First-principles data

* Ga2AlAs3 (100) surface (Imm2, orthorhombic), 10.0 Å slab: r2SCAN surface energy γ 0.8 J/m²
* ordered In0.5Al0.5N, (11-20)-cut slab, thickness t ≈ 8 Å (ordered-cell indices), Ga substitution at the outermost In sites: PBE calculated Eg^dir 1.385 eV
* SnIn (C2/m), (010) surface, 6.7 Å film: PBEsol calculated E_gap 0.0 eV; vs measured: bulk SnIn (phase not stated): band gap 0 eV (a metal, no gap)
* AgSn2 (Fm-3m, cubic), neutral Ag monovacancy, 24-atom simulation cell, Ag-rich chemical potentials: PBE E_form 0.3 eV
* wurtzite gallium arsenide (P6_3mc, hexagonal): r2SCAN (remark: doubtful: it includes the strain energy of another functional's geometry) enthalpy of formation -0.4 eV/atom; vs measured: GaAs (F-43m): formation enthalpy -71 kJ/mol, or -0.368 eV/atom (298 K)
* M'-yttrium tantalate (010) surface (P2/c, monoclinic), 16.6 Å slab: HSE06@PBE electron affinity (EA) 2.7 eV
* indium monotelluride (InTe) (C2/m, monoclinic): PET-OMAD-S (machine-learned potential) enthalpy of formation -0.3 eV/atom; vs measured: InTe (I4/mcm): formation enthalpy -17.2 kcal/mol, or -0.373 eV/atom (298 K)
* lead sulfide (PbS), (001)-cut slab, thickness ~12 Å, Hg replacing the outermost Pb atoms: rVV10 average nearest-neighbor distance 2.852 Å, distance between the outermost atomic planes 8.990 Å, nearest-neighbour distance from a substitution site to the rest of the slab 2.833 Å